Calculated properties

At the r2SCAN on HSE06 geometries level, an oxygen divacancy in quartz (silicon dioxide) (P3221) (charge -1, spin 1/2, about C2 symmetry, nucleus: O with 2 Si at 1.59 to 1.68 Å, 1.68 Å from the atom with the most spin, mean of 2 alike) (remark: in a test radical the isotropic part was over 25% off the all-electron value) shows a Fermi contact hyperfine coupling a_iso of ¹⁷O of 3.46 MHz and an electron–nuclear dipolar coupling constant T for ¹⁷O (A∥ = A_iso + 2T) of -0.91 MHz.
According to DD-PBE0 on HSE06 geometries, P on O's site in monoclinic HfO2 (P21/c) (charge 0, spin 1/2, on the O site with 3 Hf at a mean 2.08 Å, about C1 symmetry, nucleus: O with 3 Hf at 2.06 to 2.15 Å, 3.12 Å from the atom with the most spin) (remark: this charge is never the stable one) has a Fermi contact hyperfine coupling a_iso of ¹⁷O of -8.59 MHz, an electron–nuclear dipolar coupling constant T for ¹⁷O (A∥ = A_iso + 2T) of -3.16 MHz, a ¹⁷O quadrupole coupling constant of -0.78 MHz and a local spin population from Voronoi analysis of 0.028 electrons.
According to PBEsol on HSE06 geometries, Ga at the Al position in alpha-aluminium oxide (R-3c) (charge -1, spin 1/2, about C3 symmetry, nucleus: O with 3 Al at 1.80 to 1.91 Å and 1 Ga at 2.00 Å, 2.0 Å from the atom with the most spin, mean of 3 alike) (remark: this charge is never the stable one) has a Fermi contact hyperfine coupling a_iso of ¹⁷O of -150 MHz, an electron–nuclear dipolar coupling constant T for ¹⁷O (A∥ = A_iso + 2T) of -14.6 MHz, a ¹⁷O quadrupole coupling constant of 1.81 MHz and a local spin population from Voronoi analysis of 0.102 electrons.